DFT results

Q: What does DFT (PBEsol) give for gamma-Si$_{3}$N$_{4}$ [Fd$\bar{3}$m]?
A: The lattice constant a is 7.746 Å.
Experiment gives Si3N4 (Fd-3m) a = 7.8 Å (γ, powder, X-ray diffraction).

Q: What does DFT (PBE) give for B1 HfC?
A: The lattice constant a is 4.651 Å, the density is 12.57 g/cm³, the mean distance to the nearest neighbour is 2.326 Å and the shortest distance between two atoms is 2.326 Å.
Experiment gives it a = 4.641 Å and a density of 12.2 g/cm³ (ceramic, listed as bulk density).

Q: What does DFT (r2SCAN) give for Pt incorporated on the Cu sublattice in tetragonal BiCuSeO [P4/nmm] (sublattice concentration 1/8)?
A: The lattice constant a is 3.956 Å, the lattice constant c is 9.111 Å, the mean distance from the doped site to its 8 nearest neighbours is 2.835 Å and the change in volume per atom is 2.725 %.

Q: What does DFT (PBEsol) give for monoclinic ScInAl$_{2}$O$_{6}$ [Cm]?
A: The lattice constant a is 12.73 Å, the lattice constant b is 3.144 Å, the lattice constant c is 5.886 Å, the density is 4.457 g/cm³, the mean distance to the nearest neighbour is 1.836 Å and the mean distance from In to its 6 nearest neighbours is 2.168 Å.

Task: estimate the DFT (PBE) result for Si incorporated on the Al sublattice (6-fold site) in orthorhombic MgAl$_{2}$O$_{4}$ [Imma] (sublattice concentration 1/8).
Answer: lattice constant a 5.775 Å, lattice constant b 5.760 Å, lattice constant c 8.131 Å, mean distance from the doped site to its 6 nearest neighbours 1.862 Å and change in volume per atom 0.962 %

Task: estimate the DFT (r2SCAN) result for cubic LiRuZn$_{2}$ [Fm$\bar{3}$m].
Answer: lattice constant a 5.953 Å

Q: What does DFT (PBE) give for rhombohedral W$_{4}$Cr [R$\bar{3}$m]?
A: The lattice constant a is 4.431 Å, the lattice constant c is 13.55 Å, the density is 17.03 g/cm³, the mean distance to the nearest neighbour is 2.699 Å and the shortest distance between two atoms is 2.699 Å.

Q: What does DFT (r2SCAN) give for Te incorporated on the P sublattice (9-fold site) in hexagonal LiCo$_{6}$P$_{4}$ [P$\bar{6}$m2] (12.5% Te substitution)?
A: The lattice constant a is 6.638 Å, the lattice constant c is 3.322 Å, the mean distance from the doped site to its 9 nearest neighbours is 2.421 Å and the change in volume per atom is 5.529 %.

Task: estimate the PBE+D3(BJ) result for As incorporated on the Se sublattice (next to 1 Nb and 2 W) in orthorhombic NbWSe$_{4}$ [Pmma] (sublattice concentration 1/16).
Answer: lattice constant a 12.56 Å, lattice constant b 3.346 Å, lattice constant c 5.803 Å, mean distance from the doped site to its 3 nearest neighbours 2.563 Å and change in volume per atom -0.577 %

Q: What does DFT (PBEsol) give for cubic Hg$_{3}$ZnTe$_{4}$ [P$\bar{4}$3m]?
A: The lattice constant a is 6.403 Å.

Task: estimate the DFT (PBEsol) result for rhombohedral Ga$_{2}$Al$_{3}$AsSb$_{4}$ [R3m].
Answer: lattice constant a 4.279 Å, lattice constant c 52.47 Å, density 4.685 g/cm³, mean distance to the nearest neighbour 2.595 Å and shortest distance between two atoms 2.467 Å

Task: estimate the DFT (PBE) result for Ga incorporated on the Ge sublattice in trigonal MgGeN$_{2}$ [P3m1] (-0.5% biaxial strain in the (0001) plane (indexed on the ordered cell), 1 in 9).
Answer: lattice constant a 3.228 Å, lattice constant c 5.436 Å, mean distance from the doped site to its nearest neighbour 1.867 Å and change in volume per atom 0.276 %

Task: estimate the DFT (r2SCAN) result for Ge incorporated on the In sublattice (site 3 of 5) in monoclinic In$_{5}$AlN$_{2}$Sb$_{4}$ [Pm] (20% Ge substitution).
Answer: lattice constant a 7.370 Å, lattice constant b 4.203 Å, lattice constant c 10.04 Å, mean distance from the doped site to its nearest neighbour 1.909 Å and change in volume per atom -1.448 %

Task: estimate the DFT (PBEsol) result for Co4SiGe [Pmc21].
Answer: lattice constant a 3.716 Å, lattice constant b 7.057 Å and lattice constant c 4.882 Å

Q: What does PBE+D3(BJ) give for Bi incorporated on the Se sublattice (next to 3 Mo) in hexagonal TaMoSe$_{4}$ [P$\bar{6}$m2] (sublattice concentration 1/16)?
A: The lattice constant a is 3.363 Å, the lattice constant c is 12.68 Å, the mean distance from the doped site to its 3 nearest neighbours is 2.869 Å and the change in volume per atom is 0.937 %.

Task: estimate the DFT (PBE) result for Al8P7As [R3m].
Answer: lattice constant a 3.912 Å and lattice constant c 76.68 Å